First-principles data

Compound, Symmetry, Case, Theory, Strain energy [meV per atom], ⟨σ∥⟩ (tension positive) [GPa]
HfTi5N6, P-1, -2.4% biaxial strain in the (100) plane, GFN1-xTB (tight binding), 13.89, -11.52
BaSrTe2O6, Pm, +3% biaxial strain in the (001) plane, SevenNet-l3i5+D3(BJ) (machine-learned potential), 9.811, 2.732